crystal; space group; case; functional; remark; result
MgK2ZnH5F; I4mm; -; DFT-HSE06; doubtful: the cell and its end members may not have kept one structure; energy of mixing from MgK2ZnF6 and MgK2ZnH6 in the Fm-3m structure -8.012 meV/atom
ScInAl2N4; R-3m; at 2.5 GPa; DFT-PBEsol; doubtful: the k-mesh, or the interpolation on it, may be too coarse; "mean lattice thermal conductivity at 300 K 12.72 W/(m K); lattice thermal conductivity along the c axis at 300 K 7.823 W/(m K); mean lattice thermal conductivity at 300 K with a single isotope of each element 12.73 W/(m K)"
trigonal PdTeSe; P3m1; -; DFT-PBEsol; -; "resistivity times mean free path, ρλ (in the basal plane) 12.09 10⁻¹⁶ Ω m²; resistivity times mean free path, ρλ (along c) 15.93 10⁻¹⁶ Ω m²"
tetragonal Pt8Zr; I4/mmm; -; r2SCAN+SOC; -; density of states within about 0.2 eV of the Fermi level 0.881 states/eV per atom
GaAl3Sb4; I-42m; -; PET-OMAD-S (machine-learned potential); -; "shear modulus (Hill average) 28.78 GPa; Young's modulus (Hill average) 71.80 GPa; elastic constant C11 73.50 GPa; elastic constant C12 34.32 GPa; elastic constant C13 34.33 GPa; elastic constant C33 73.85 GPa"
rhombohedral La4Sr3O9; R3; -; PBEsol+D3; -; volume 18 Å³/atom
tetragonal InZrLa2O; P4/mmm; -; DFT-PBEsol; without LO-TO splitting; highest zone-center phonon 458 cm-1
tetragonal VNb2HfC4; I4/mmm; -; PET-MAD-S 1.6 (machine-learned potential); -; bulk modulus 258 GPa
tetragonal Ga2SbP; P-4m2; -; GW (G0W0@r2SCAN); -; calculated band gap 0.9 eV
Cu2ZnBr4; P-42m; -; AM05; -; calculated band gap 1.5 eV
kesterite Cu2ZnGeS4; I-4; +3% biaxial strain in the (100) plane, other dimensions held; DFT-HSE06; without LO-TO splitting; highest zone-center phonon 356 cm-1
rhombohedral NdCsSe2; R-3m; constrained to the CsNdS2 lattice; DFT-PBEsol; -; magnetic moment 0.8 μB/atom
trigonal In2PSb; P3m1; -; DFT-r2SCAN; without LO-TO splitting; highest zone-center phonon 315 cm-1
trigonal PbAuAs; P3m1; -; DFT-PBEsol; -; "elastic constant C33 70.62 GPa; elastic constant C44 20.56 GPa; Poisson's ratio (Hill average) 0.370; longitudinal speed of sound in a polycrystal 2.901 km/s; transverse speed of sound in a polycrystal 1.319 km/s; elastic Debye temperature 154.4 K"
rhombohedral SrBaI2Cl2; R3m; -; DFT-PBEsol; -; "hole mass (harmonic mean over directions) 1.005 m_e; highest zone-centre vibration of the computed cell 147.9 cm⁻¹"
monoclinic LaAcCs2TeS3; Pm; -; DFT-r2SCAN; -; hole mass (harmonic mean over directions) 0.710 m_e
tetragonal SnHgCu2S4; I-42m; under uniaxial strain of -0.8% in the [100] direction; DFT-r2SCAN; -; lowest optical phonon at the zone centre (negative if imaginary) 43.98 cm⁻¹
trigonal Zn4Be4S7Se; P3m1; -; PET-OMat-S (machine-learned potential); -; volume 18 Å³/atom
rhombohedral In7P5Sb2; R3m; -; PET-MAD-S 1.6 (machine-learned potential); -; bulk modulus 57 GPa
Cu2O; Pn-3m; +0.75% uniaxial strain along [111]; DFT-r2SCAN; -; lowest optical phonon at the zone centre (negative if imaginary) 71.65 cm⁻¹
rhombohedral Al6GaP4As3; R3m; (11-20) biaxial strain, ε = -2%; r2SCANh; -; calculated band gap 1.9 eV
trigonal Al2InN3; P3m1; under uniaxial strain of -1% in the [0001] direction; DFT-PBEsol; -; calculated smallest direct gap 1.217 eV
Sb2O2Se; I4/mmm; -; MS0; -; volume 17 Å³/atom
tetragonal Li2Ca2SeTeF2; P4mm; -; DFT-PBEsol; -; volume 18 Å³/atom
rhombohedral AlCdScO4; R3m; -; DFT-r2SCAN; doubtful; hole mass (harmonic mean over directions) 2.850 m_e
YHfCu; P4/nmm; -; DFT-PBEsol; -; "elastic constant C44 31.97 GPa; Poisson's ratio (Hill average) 0.317; longitudinal speed of sound in a polycrystal 3.904 km/s; transverse speed of sound in a polycrystal 2.019 km/s; elastic Debye temperature 242.2 K"
triclinic Al2CaSeTe3; P1; -; DFT-r2SCAN; -; electron effective mass 0.67 m_e
Heusler GaRu2Nb; Fm-3m; constrained to the NbRu2Al lattice; vdW-DF-cx; -; calculated band gap 0.0 eV
monoclinic In10PN; P2/m; -; PET-OMAD-S (machine-learned potential); -; volume 23 Å³/atom
tetragonal ZnPt2Sc; I4/mmm; under uniaxial strain of -2.25% in the [100] direction; DFT-PBEsol; -; volume 15 Å³/atom
tetragonal Zn3Hf; P4/mmm; -; DFT-PBEsol; -; volume 16 Å³/atom
tetragonal RuW4; I4/mmm; -; MACE-MPA-0 (machine-learned potential); -; volume 15 Å³/atom